formula  space group  method  remark  result
CuGaCl4  I-4  HSEsol  doubtful  directional harmonic mean hole mass ⟨1/mh*⟩⁻¹ 3.427 m₀
hexagonal HTeY  No. 194  PBEsol  -  directional harmonic mean hole mass ⟨1/mh*⟩⁻¹ 0.211 m₀; VRH shear modulus G 59.33 GPa; modulus of elasticity (Hill average) 140.9 GPa; single-crystal elastic constant C11 146.6 GPa; single-crystal elastic constant C12 37.38 GPa
monoclinic F4GdO4Y3  No. 8  PBEsol  doubtful  directional harmonic mean hole mass ⟨1/mh*⟩⁻¹ 3.191 m₀
tetragonal Ca2O7SrTi2  No. 139  BEEF-vdW  -  directional harmonic mean hole mass ⟨1/mh*⟩⁻¹ 1.365 m₀